First-principles data

A (01-12)-oriented surface of corundum-type In2O3 in No. 167 was studied in r2SCAN, where its ionization energy equals 6.17 eV. In the lab, In2O3 (Ia-3) shows an ionisation energy of 8.15 eV. Within r2SCAN, a (010)-oriented surface of Ge2Li2O5 in No. 37 is found to have an ionization energy of 6.71 eV.